| Formula | System | Functional | Remark | Result |
|---|---|---|---|---|
| a-InZnO (In:Zn = 5:1) | In atom (bonded to 6 O at 2.14 to 2.46 Å), defect-free, quenched sample 4 | HSE06 on r2SCAN geometries | such values missed their lab check, which had only other elements; a learned potential made the glass | C_Q(¹¹⁵In) -66 MHz |
| a-InGaZnO (In:Ga:Zn = 2:1:3) | In atom (bonded to 4 O at 2.01 to 2.14 Å), defect-free, quenched sample 6 | r²SCAN | such values missed their lab check, which had only other elements; a learned potential made the glass | C_Q(¹¹⁵In) 346 MHz; quadrupole asymmetry parameter η 0.38 |
| a-InGaO (In:Ga = 3:1) | In atom (bonded to 4 O at 2.00 to 2.17 Å), defect-free, quenched sample 5 | HSE06 on r2SCAN geometries | such values missed their lab check, which had only other elements; a learned potential made the glass | C_Q(¹¹⁵In) -327 MHz |
| a-InGaZnO (In:Ga:Zn = 10:1:1) | In atom (bonded to 5 O at 2.01 to 2.31 Å), defect-free, quenched sample 5 | r²SCAN | such values missed their lab check, which had only other elements; a learned potential made the glass | C_Q(¹¹⁵In) -326 MHz; quadrupole asymmetry parameter η 0.68 |
| a-InGaO (In:Ga = 2:1) | In atom (bonded to 6 O at 2.13 to 2.32 Å), defect-free, quenched sample 7 | r²SCAN | such values missed their lab check, which had only other elements; a learned potential made the glass | C_Q(¹¹⁵In) -187 MHz; quadrupole asymmetry parameter η 0.37 |
| a-InZnO (In:Zn = 1:1) | In atom (bonded to 5 O and 1 H; to 6 O without the defect; 1.96 Å from the defect) at an O vacancy holding one H (charge +1; as H on metal; the missing O was bonded to 3 In; nearest metals In at 1.9 Å, In at 2.3 Å, In at 2.6 Å, Zn at 3.3 Å and Zn at 3.3 Å) | r²SCAN | such values missed their lab check, which had only other elements; a learned potential made the glass; includes a lasting rearrangement of the glass | C_Q(¹¹⁵In) 88 MHz; quadrupole asymmetry parameter η 0.63 |
| a-InGaZnO (In:Ga:Zn = 4:1:1) | In atom (bonded to 5 O at 2.08 to 2.30 Å), defect-free, quenched sample 6 | HSE06 on r2SCAN geometries | such values missed their lab check, which had only other elements; a learned potential made the glass | C_Q(¹¹⁵In) 224 MHz |
| amorphous In-Zn oxide (In:Zn = 2:1) | In atom (bonded to 5 O; 3.96 Å from the defect) at an O vacancy holding two H (charge +2; as one H on metal and a hydroxyl; the missing O was bonded to 4 In; nearest metals In at 1.9 Å, In at 2.4 Å, In at 2.5 Å, In at 2.9 Å and Zn at 3.5 Å) | r²SCAN | such values missed their lab check, which had only other elements; a learned potential made the glass | C_Q(¹¹⁵In) 413 MHz; quadrupole asymmetry parameter η 0.08 |
| a-InGaO (In:Ga = 1:1) | In atom (bonded to 5 O; 3.39 Å from the defect) at an O vacancy holding one H (charge +1; as H on metal; the missing O was bonded to 1 In and 2 Ga; nearest metals Ga at 1.6 Å, In at 2.2 Å, Ga at 2.8 Å, In at 3.4 Å and Ga at 3.6 Å) | r²SCAN | such values missed their lab check, which had only other elements; a learned potential made the glass; includes a lasting rearrangement of the glass | C_Q(¹¹⁵In) 234 MHz; quadrupole asymmetry parameter η 0.54 |
| amorphous In2O3 | In atom (bonded to 6 O; 2.92 Å from the defect) at interstitial H (charge -1; as a hydroxyl; nearest metals In at 2.5 Å, In at 2.6 Å, In at 2.7 Å, In at 2.8 Å and In at 2.9 Å) | HSE06 on r2SCAN geometries | such values missed their lab check, which had only other elements; a learned potential made the glass; it may ionize in a larger cell; metals trap two of the electrons, and in HSE06 such forms are almost never as stable as charge +1; includes a lasting rearrangement of the glass | C_Q(¹¹⁵In) -271 MHz |
| amorphous In-Ga-Zn oxide (In:Ga:Zn = 2:3:1) | In atom (bonded to 5 O at 2.06 to 2.22 Å), defect-free, quenched sample 4 | HSE06 on r2SCAN geometries | such values missed their lab check, which had only other elements; a learned potential made the glass; the sign means little, as η is near 1 | C_Q(¹¹⁵In) 144 MHz |
| amorphous In-Ga-Zn oxide (In:Ga:Zn = 3:2:1) | In atom (with a share of the trapped electrons; neighbours O at 2.16, 2.21 and 2.48 Å; nearest metal In at 2.97 Å; 3.63 Å from the defect) at an O vacancy holding one H (charge -1; as H on metal; the missing O was bonded to 1 In, 2 Ga and 1 Zn; nearest metals Ga at 1.8 Å, Ga at 2.2 Å, In at 2.5 Å, Ga at 3.0 Å and Zn at 3.2 Å) | r²SCAN | such values missed their lab check, which had only other elements; a learned potential made the glass; it may ionize in a larger cell; metals trap two of the electrons, and in HSE06 such forms are almost never as stable as charge +1; includes a lasting rearrangement of the glass | C_Q(¹¹⁵In) 331 MHz; quadrupole asymmetry parameter η 0.60 |
| a-InGaZnO (In:Ga:Zn = 3:1:1) | In atom (bonded to 5 O; 3.13 Å from the defect) at interstitial H (charge +1; as a hydroxyl; nearest metals Zn at 2.3 Å, Zn at 2.5 Å, In at 2.6 Å, In at 2.8 Å and In at 2.8 Å) | r²SCAN | such values missed their lab check, which had only other elements; a learned potential made the glass; includes a lasting rearrangement of the glass | C_Q(¹¹⁵In) 282 MHz; quadrupole asymmetry parameter η 0.84 |
| a-InGaO (In:Ga = 1:2) | In atom (bonded to 6 O; 3.92 Å from the defect) at an O vacancy holding one H (charge -1; as H on metal; the missing O was bonded to 2 In and 1 Ga; nearest metals In at 1.6 Å, Ga at 1.8 Å, In at 2.5 Å, Ga at 3.1 Å and Ga at 3.3 Å) | r²SCAN | such values missed their lab check, which had only other elements; a learned potential made the glass; metals trap two of the electrons, and in HSE06 such forms are almost never as stable as charge +1 | C_Q(¹¹⁵In) -157 MHz; quadrupole asymmetry parameter η 0.75 |
| amorphous In-Ga-Zn oxide (In:Ga:Zn = 3:1:2) | In atom (with a share of the trapped electrons; neighbours O at 2.13, 2.17, 2.23 and 2.39 Å; nearest metal Zn at 3.05 Å; 1.87 Å from the defect) at an O vacancy (charge 0; the missing O was bonded to 3 In; nearest metals In at 1.9 Å, In at 1.9 Å, In at 2.3 Å, Zn at 3.5 Å and Zn at 3.5 Å) | LAK on r2SCAN geometries | such values missed their lab check, which had only other elements; a learned potential made the glass | C_Q(¹¹⁵In) -149 MHz; quadrupole asymmetry parameter η 0.27 |
| a-InGaO (In:Ga = 1:5) | In atom (bonded to 5 O and 1 H; to 5 O without the defect; 2.19 Å from the defect) at interstitial H (charge -1; as H on metal; nearest metals Ga at 1.5 Å, In at 2.2 Å, Ga at 2.7 Å, Ga at 3.1 Å and Ga at 3.2 Å) | LAK on r2SCAN geometries | such values missed their lab check, which had only other elements; a learned potential made the glass; usually not the lowest form at this charge | C_Q(¹¹⁵In) -223 MHz |